Simulation summary

monoclinic V2WMoSi8 (space group P2/m, no. 10), substitutional hafnium impurity at the vanadium site (Hf(V)) (site 2 of 2), 1 in 4 by r2SCAN → unit-cell parameter a 6.388 Å, b lattice parameter 3.193 Å, c-axis length 8.510 Å, ⟨dNN⟩ (dopant site, 10-fold coordination) 2.681 Å, change in average atomic volume 3.203 %
rhombohedral Ti2RhC (space group R-3m, no. 166) by r2SCAN → unit-cell parameter a 2.991 Å, c-axis length 19.62 Å
RuCo2Ni2Al5 (space group Cm), Rh substituting for Co (14-fold site), 1 in 6 by PBEsol → unit-cell parameter a 7.070 Å, b lattice parameter 4.080 Å, c-axis length 8.659 Å, ⟨dNN⟩ (dopant site, 14-fold coordination) 2.691 Å, change in average atomic volume 1.101 %
stishovite (SiO2) (space group P42/mnm) by r2SCAN → unit-cell parameter a 4.183 Å, c-axis length 2.673 Å, mass per unit volume 4.266 g/cc, average nearest-neighbor distance ⟨dNN⟩ 1.762 Å, minimum interatomic distance 1.762 Å [experiment: a = 4.18 Å (stishovite, 296 K, X-ray diffraction), density 4.287 g/cm³ (stishovite, X-ray density)]
Rh2AgSe4 (space group I41/amd) by r2SCAN → unit-cell parameter a 7.481 Å, c-axis length 10.58 Å
tetragonal ordered Hf2Ge0.5Si0.5 (space group I422, no. 97) by r2SCAN → unit-cell parameter a 6.566 Å, c-axis length 5.226 Å
orthorhombic Ga4NP3 (space group Pmm2, no. 25), substitutional tellurium impurity at the phosphorus site (TeP) (site 2 of 2), 1 in 12 by r2SCAN → unit-cell parameter a 3.743 Å, b lattice parameter 7.518 Å, c-axis length 5.176 Å, ⟨dNN⟩ (dopant site, 4-fold coordination) 2.655 Å, change in average atomic volume 2.771 %
rhombohedral Ni3Fe (space group R-3m, no. 166) by PBEsol → unit-cell parameter a 2.461 Å, c-axis length 24.19 Å, mass per unit volume 9.105 g/cc, average nearest-neighbor distance ⟨dNN⟩ 2.461 Å, minimum interatomic distance 2.461 Å
tetragonal Ba2MnPt3Sn4 (space group P-4m2, no. 115) by r2SCAN → unit-cell parameter a 4.726 Å, c-axis length 11.00 Å
orthorhombic MnFe3Pt4Ni8 (space group Pmm2, no. 25), substitutional gold impurity at the platinum site (AuPt) (site 2 of 4), 25% Au by PBEsol → unit-cell parameter a 3.650 Å, b lattice parameter 3.632 Å, c-axis length 14.63 Å, ⟨dNN⟩ (dopant site, 12-fold coordination) 2.637 Å, change in average atomic volume 0.887 %
tetragonal CoPt3 (space group I4/mmm, no. 139) by r2SCAN → unit-cell parameter a 3.863 Å, c-axis length 7.752 Å, mass per unit volume 18.50 g/cc, average nearest-neighbor distance ⟨dNN⟩ 2.731 Å, minimum interatomic distance 2.731 Å
Ba5BiAs2 (space group I4/mcm) by r2SCAN → unit-cell parameter a 9.065 Å, c-axis length 15.67 Å
hexagonal TaIrCo (space group P63/mmc, no. 194) by r2SCAN → unit-cell parameter a 4.232 Å, c-axis length 5.330 Å, mass per unit volume 17.35 g/cc, average nearest-neighbor distance ⟨dNN⟩ 2.517 Å, minimum interatomic distance 2.444 Å
tetragonal TaVO5 (space group P4/n, no. 85) by r2SCAN → unit-cell parameter a 6.810 Å, c-axis length 3.988 Å, mass per unit volume 5.601 g/cc, average nearest-neighbor distance ⟨dNN⟩ 1.743 Å, avg. distance from V to its 4 NNs 1.710 Å
orthorhombic MgCdZn2Se4 (space group Pmm2, no. 25) by HSE06 → unit-cell parameter a 4.141 Å, b lattice parameter 4.144 Å, c-axis length 11.81 Å
monoclinic SrPt2In2 (space group C2/m, no. 12) by r2SCAN → unit-cell parameter a 10.57 Å, b lattice parameter 4.468 Å, c-axis length 5.307 Å, mass per unit volume 9.825 g/cc, average nearest-neighbor distance ⟨dNN⟩ 2.802 Å, angle β between the conventional lattice vectors a and c 107.4 °
trigonal InGa3As3Sb (space group P3m1, no. 156) by r2SCAN → unit-cell parameter a 4.160 Å, c-axis length 13.74 Å
tetragonal YBiO2I2 (space group P4mm, no. 99) by r2SCAN+D3(BJ) → unit-cell parameter a 3.954 Å, c-axis length 9.258 Å
cubic Ni3Bi2Se2 (space group I213, no. 199), substitutional phosphorus impurity at the selenium site (PSe), 1 in 8 by r2SCAN → unit-cell parameter a 8.126 Å, ⟨dNN⟩ (dopant site, 3-fold coordination) 2.157 Å, change in average atomic volume -1.145 %
Ta3Sn (space group Pm-3n), Be substituting for Sn, 12.5% Be by r2SCAN → unit-cell parameter a 5.269 Å, ⟨dNN⟩ (dopant site, 12-fold coordination) 2.841 Å, change in average atomic volume -1.434 %
orthorhombic Y3Co3In (space group Cmcm, no. 63) by r2SCAN → unit-cell parameter a 4.316 Å, b lattice parameter 10.10 Å, c-axis length 13.05 Å
monoclinic V3Mo3B4 (space group C2, no. 5) by PBEsol → unit-cell parameter a 8.203 Å, b lattice parameter 8.223 Å, c-axis length 3.079 Å
pyrite-type GeN2, substitutional tellurium impurity at the germanium site (TeGe), 1 in 8 by r2SCAN → unit-cell parameter a 4.786 Å, ⟨dNN⟩ (dopant site, 6-fold coordination) 2.226 Å, change in average atomic volume 6.742 %
tetragonal CaCu2P2 (space group I4/mmm, no. 139), substitutional arsenic impurity at the phosphorus site (AsP), 1 in 18 by r2SCAN → unit-cell parameter a 3.994 Å, c-axis length 9.844 Å, ⟨dNN⟩ (dopant site, 5-fold coordination) 2.515 Å, change in average atomic volume 1.019 %
tetragonal SrPdTe (space group I41md, no. 109) by HSE06 → unit-cell parameter a 4.482 Å, c-axis length 16.26 Å, mass per unit volume 6.539 g/cc, average nearest-neighbor distance ⟨dNN⟩ 2.905 Å, minimum interatomic distance 2.650 Å
orthorhombic Si11C (space group Pmm2, no. 25), substitutional arsenic impurity at the silicon site (AsSi) (site 5 of 7), 1 in 44 by r2SCAN → unit-cell parameter a 3.729 Å, b lattice parameter 11.26 Å, c-axis length 5.221 Å, ⟨dNN⟩ (dopant site, 4-fold coordination) 2.410 Å, change in average atomic volume 0.033 %
rhombohedral SnGe11 (space group R3, no. 146), substitutional arsenic impurity at the germanium site (AsGe) (site 2 of 7), 1 in 44 by r2SCAN → unit-cell parameter a 7.030 Å, c-axis length 20.09 Å, ⟨dNN⟩ (dopant site, 4-fold coordination) 2.534 Å, change in average atomic volume 0.511 %
trigonal Ba3Hf2ZrO9 (space group P-3m1, no. 164), substitutional sulfur impurity at the oxygen site (SO) (next to 1 Hf and 1 Zr), 1 in 18 by r2SCAN → unit-cell parameter a 5.973 Å, c-axis length 7.338 Å, ⟨dNN⟩ (dopant site, 2-fold coordination) 2.472 Å, change in average atomic volume 3.519 %
orthorhombic MgV4O10 (space group Amm2, no. 38), substitutional chromium impurity at the vanadium site (Cr(V)) (8-fold site), 12.5% Cr by r2SCAN → unit-cell parameter a 11.16 Å, b lattice parameter 3.596 Å, c-axis length 10.04 Å, average distance from the impurity site to its closest neighbour 1.543 Å, change in average atomic volume -0.201 %
orthorhombic ordered ZnS0.75Te0.25 (space group Amm2, no. 38), substitutional antimony impurity at the tellurium site (SbTe), 1 in 4 by r2SCAN → unit-cell parameter a 3.871 Å, b lattice parameter 7.927 Å, c-axis length 11.29 Å, ⟨dNN⟩ (dopant site, 4-fold coordination) 2.542 Å, change in average atomic volume -0.262 %
tetragonal Sr4CaZn (space group P4/mmm, no. 123) by PBEsol → unit-cell parameter a 3.940 Å, c-axis length 16.08 Å, mass per unit volume 3.033 g/cc, average nearest-neighbor distance ⟨dNN⟩ 3.637 Å, minimum interatomic distance 3.334 Å
tetragonal RuSn2 (space group I4/mcm, no. 140), substitutional lead impurity at the ruthenium site (PbRu), 1 in 8 by r2SCAN → unit-cell parameter a 6.549 Å, c-axis length 5.769 Å, ⟨dNN⟩ (dopant site, 10-fold coordination) 2.991 Å, change in average atomic volume 5.030 %